| formula | space group | system | theory | remark | result |
|---|---|---|---|---|---|
| In6TeSe2S3 | Cm | - | PBE+D4 | doubtful: it includes the strain energy of another functional's geometry | heat of formation -0.49 eV atom⁻¹ |
| Ca3BN3 | P4/mmm | (110) surface, 5.0 Å film | HSE06@PBE | - | theoretical minimum direct band gap 1.855 eV |